DFT results

Task: estimate the DFT-PBEsol result for Ta₅Ge₃ (I4/mcm).
Answer: average volume per atom 16 Å³/atom

Q: What does DFT (LDA) give for CrGa₄ (C2/m) (-1% biaxial strain in the (001) plane)?
A: The average DOS within approximately ±0.4 eV of the Fermi level is 0.491 states/eV per atom and the max. atomic spin moment m_s is 2.854 μ_B.

Task: estimate the PW91 result for RbFe₂Bi₂ (I4/mmm) (no spin).
Answer: calculated VBM–CBM gap 0.0 eV

Task: estimate the MS2 result for In₂BiSe₄ (P4/nnc).
Answer: calculated smallest valence-to-conduction band gap at the same k-point 1.946 eV

Q: What does DFT-r2SCAN give for Cd₃PbS₄ (Pm-3m)?
A: The average DOS within approximately ±0.2 eV of the Fermi level is 0.107 states/eV per atom.

Task: estimate the DFT-PBEsol result for Fe₂Co₂N (P4/mmm) (+1.6% biaxial strain in the (001) plane).
Answer: net magnetization 1.6 μB/atom

Task: estimate the DFT-PBE result for Li2BiNbO6 (R3) (-2% biaxial strain in the (10-10) plane) (remark: doubtful).
Answer: directionally averaged hole effective mass (harmonic mean) 2.426 m_e

Q: What does HSEsol give for MnVO₃ (R-3) (at 1.5 GPa)?
A: The net magnetization is 0.8 μB/atom.

Q: What does MS2 give for antiperovskite Sc₃InB (at 6 GPa)?
A: The average DOS within approximately ±0.2 eV of the Fermi level is 0.915 states/eV per atom.

Q: What does DFT-r2SCAN give for LuBiAl2O6 (P4/mmm)?
A: The average volume per atom is 10 Å³/atom.

Q: What does DFT-PBEsol give for LiPb₂O₆I (Fm-3m) (remark: doubtful)?
A: The directionally averaged hole effective mass (harmonic mean) is 0.999 m_e.

Task: estimate the DFT-PBEsol result for Cd2MnSiO6 (Fm-3m) (remark: not the ground state; doubtful).
Answer: directionally averaged hole effective mass (harmonic mean) 1.982 m_e